V2Ta2CN3 [#156], neutral carbon on the nitrogen site (C(N)) (site 1 of 3), calculated in a cell of 32 atoms
functional: HSE06
average DOS within approximately ±0.4 eV of the Fermi level: 0.397 states/eV per atom